First-principles data

Within G0W0@r2SCAN, Zr4GeSb7 (Pm) is found to have a G0W0/r2SCAN relative band narrowing at E_F of -2 %, an occupied quasiparticle bandwidth from one-shot GW on r2SCAN of 5.88 eV and a quasiparticle residue Z_F at the Fermi surface in G₀W₀ starting from r2SCAN of 0.723.
Within G0W0@r2SCAN, In3Se2 (R-3m, rhombohedral) is found to have a G0W0/r2SCAN relative band narrowing at E_F of -3 %, an occupied quasiparticle bandwidth from one-shot GW on r2SCAN of 4.93 eV and a quasiparticle residue Z_F at the Fermi surface in G₀W₀ starting from r2SCAN of 0.696.
Within G0W0@r2SCAN, Sr3Sb4O12 (Im-3m) is found to have a G0W0/r2SCAN relative band narrowing at E_F of -6 %, an occupied quasiparticle bandwidth from one-shot GW on r2SCAN of 14.39 eV and a quasiparticle residue Z_F at the Fermi surface in G₀W₀ starting from r2SCAN of 0.697.
Within G0W0@r2SCAN, TlSn4S8 (C2/m, monoclinic) is found to have a G0W0/r2SCAN relative band narrowing at E_F of -3 %, an occupied quasiparticle bandwidth from one-shot GW on r2SCAN of 0.52 eV and a quasiparticle residue Z_F at the Fermi surface in G₀W₀ starting from r2SCAN of 0.598.
BiIn2Te3 (Immm) was studied in G0W0@r2SCAN, where its G0W0/r2SCAN relative band narrowing at E_F equals -2 %, its occupied quasiparticle bandwidth from one-shot GW on r2SCAN equals 6.60 eV and its quasiparticle residue Z_F at the Fermi surface in G₀W₀ starting from r2SCAN equals 0.737.
Within G0W0@r2SCAN, Hg3AsF6 (P-31m, trigonal) is found to have a G0W0/r2SCAN relative band narrowing at E_F of -13 % and an occupied quasiparticle bandwidth from one-shot GW on r2SCAN of 9.77 eV.
Ba4SI3 (R-3m, rhombohedral) was studied in G0W0@r2SCAN, where its G0W0/r2SCAN relative band narrowing at E_F equals 2 %, its occupied quasiparticle bandwidth from one-shot GW on r2SCAN equals 1.07 eV and its quasiparticle residue Z_F at the Fermi surface in G₀W₀ starting from r2SCAN equals 0.66.
Within G0W0@r2SCAN, LiHf3S6 (P-3m1, trigonal) is found to have a G0W0/r2SCAN relative band narrowing at E_F of -8 %, an occupied quasiparticle bandwidth from one-shot GW on r2SCAN of 0.51 eV and a quasiparticle residue Z_F at the Fermi surface in G₀W₀ starting from r2SCAN of 0.658.
Sr2TaNb4O9 (P4/mmm, tetragonal) was studied in G0W0@r2SCAN, where its G0W0/r2SCAN relative band narrowing at E_F equals -2 %, its occupied quasiparticle bandwidth from one-shot GW on r2SCAN equals 9.45 eV and its quasiparticle residue Z_F at the Fermi surface in G₀W₀ starting from r2SCAN equals 0.658.
Within G0W0@r2SCAN, titanium(III) oxyfluoride (TiOF) (P4/mmm, tetragonal) is found to have a G0W0/r2SCAN relative band narrowing at E_F of 8 %, an occupied quasiparticle bandwidth from one-shot GW on r2SCAN of 2.52 eV and a quasiparticle residue Z_F at the Fermi surface in G₀W₀ starting from r2SCAN of 0.533.
Li2YTa2O7 (I4/mmm, tetragonal) was studied in G0W0@r2SCAN, where its G0W0/r2SCAN relative band narrowing at E_F equals -4 %, its occupied quasiparticle bandwidth from one-shot GW on r2SCAN equals 1.69 eV and its quasiparticle residue Z_F at the Fermi surface in G₀W₀ starting from r2SCAN equals 0.603.
Within G0W0@r2SCAN, K3SrNb4O12 (Im-3m, cubic) is found to have a G0W0/r2SCAN relative band narrowing at E_F of 2 %, an occupied quasiparticle bandwidth from one-shot GW on r2SCAN of 0.42 eV and a quasiparticle residue Z_F at the Fermi surface in G₀W₀ starting from r2SCAN of 0.656.
Within G0W0@r2SCAN, SnAsTe3 (R3m, rhombohedral) is found to have a G0W0/r2SCAN relative band narrowing at E_F of 0.00 %, an occupied quasiparticle bandwidth from one-shot GW on r2SCAN of 7.65 eV and a quasiparticle residue Z_F at the Fermi surface in G₀W₀ starting from r2SCAN of 0.724.